DFT results

zinc-blende InP (F-43m), Na on In's site, charge -2, atom: In with 4 P at 2.50 to 2.58 Å, 4.2 Å from the defect by DFT (r2SCAN) → net Bader charge on In in the ground state 0.83 e, In Bader charge variation ΔQ with respect to the perfect lattice -0.01 e